Computed values

NaICl2 (space group P63/mmc), (10-10) surface, 7.6 Å film | r2SCAN meta-GGA | ionization energy: 6.3 eV
VTaNa₂Se₄ (space group P6̄m2), (112̄0) surface plane, film 3.5 angstroms in thickness | r2SCAN meta-GGA | magnetic moment: 0.2 μB per atom
GaNi₄Y₄ (space group C2/m) | GGA-PBEsol | density of states within about 0.4 eV of the Fermi level: 0.835 states/eV per atom
ZnCaGe (space group P6̄2m), (101̄0) surface plane, film 6.0 angstroms in thickness | r2SCAN meta-GGA | work function: 3.1 eV
Sn₂Rh₂Sr (space group I4/mmm), (101) surface plane, film 4.1 angstroms in thickness | GGA-PBEsol | calculated band gap: 0.0 eV
Sn₅S₂Se₈ (space group C2/m) | rev-vdW-DF2 | volume: 26 Å³ per atom
UO₂Br (space group Cmcm), isolated sheet, 2-layer slab | rev-vdW-DF2+U | electron affinity: 5.7 eV
Zn₂Ti₃N (space group P4₁32), point defect Vac_Zn⁰, supercell size: 24 atoms | rev-vdW-DF2 | density of states within about 0.4 eV of the Fermi level: 0.954 states/eV per atom
MoW₂Ta (space group Fm3̄m), (110) surface plane, film 6.7 angstroms in thickness | HSE03+SOC | calculated band gap: 0.0 eV
Sn₈AgCu (space group C222) | r2SCAN meta-GGA | bulk modulus: 56 GPa
Ti₂Sr₂As₂OF₂ (space group I4/mmm) | r2SCAN meta-GGA | calculated band gap: 0.0 eV
Al₃Ir (space group P6₃/mmc), point defect Co_Al (11-fold site), 16.7% Co substitution | HSE06 hybrid DFT | density of states within about 0.4 eV of the Fermi level: 0.354 states/eV per atom